{"compound": "w-AlN", "system": "Mgᵢ center, charge state q = 0", "method": "HSE06", "shortest Mg–N interatomic distance [Å]": 1.98, "Mg–N stretching force constant for the nearest N atom [eV/Å²]": 7.5, "distance from Mg to each of its 2nd to 3rd closest N neighbors [Å]": 2.19, "Mg–N stretching force constant for the 2nd to 3rd nearest N atoms [eV/Å²]": 0.7, "4th to 5th shortest Mg–N interatomic distance [Å]": 2.26, "Mg–N stretching force constant for the 4th to 5th nearest N atoms [eV/Å²]": 0.3}